DFT results

We ran rev-vdW-DF2 on adsorbed SiF₃N(CH₃)₂ on the Ni-terminated (100) surface of δ-Ni₂Si (axis convention b < a < c) and found that its d(N_ads–Ni_surf), shortest is 2.08 Å, its C-N bond length of the adsorbed species is 1.50 Å, its N-Si bond length of the adsorbed species is 1.75 Å and its maximum Si-F bond length within the adsorbate is 1.59 Å.